Calculated properties

formula & space group & system & functional & remark & result \\
\hline
platinum dialuminide & Fm3̄m & Arᵢ migration, stable configuration: substitutional Ar on the Pt sublattice plus the ejected Pt atom & r2SCAN+rVV10 on rescaled r2SCAN geometries & not checked against measurements; the lowest interstitial has a host atom off its site, which may take a high barrier to reach; in the undisturbed crystal it would dissolve less, bind to vacancies much more strongly and perhaps move faster; reaching this path from the most stable site may cost more & E_m (3D diffusion, without ZPE) 1.74 eV \\
cubic BAs & F-43m & C on As's site next to Si on B's site, charge 0, C3v symmetry, local vibrational mode: the 8th highest of 9, 2-fold degenerate, in a phonon gap & DFT (r2SCAN) & - & mode kinetic energy fraction on As at 2.33 Å from the defect Si atom (2nd highest value among 3 such neighbors) 0.03; KE(As)/KE(mode) for As at 2.33 Å from defect Si (3rd highest ratio of 3 such atoms) 0.03 \\
SiH₂I₂ on the fully Si–H terminated Si(110) surface & - & adsorbed without dissociation, 0.80/nm² & RPBE-D3//r2SCAN+rVV10 & not checked against measurements & adsorption energy E_ads (negative = exothermic) -0.38 eV \\
SiO₂ on (112̄0) 4H-SiC & - & C vacancy (charge -2; 6.9 Å into the 4H-SiC from the interface; nearest its centre are Si at 1.2 Å, Si at 1.8 Å and Si at 1.9 Å) in a stack & PBEsol on HSE06 geometries & atoms' shifts narrowly missed their lab check; one small model of the interface & C 1s ΔBE due to the defect (initial state, single atom, r = 3.1 Å from the defect centre) -0.92 eV; initial-state ΔBE(C 1s) due to the defect (avg. of 3 atoms, lower ΔBE of 2 site types 3.2 Å from defect center) -0.95 eV; defect-induced C 1s core-level binding energy shift (initial-state approximation, mean of 2 atoms at 3.2 Å from the defect centre, higher-valued of 2 groups there) -0.87 eV; Si 2p ΔBE due to the defect (initial state, single atom, r = 3.2 Å from the defect centre) -0.89 eV \\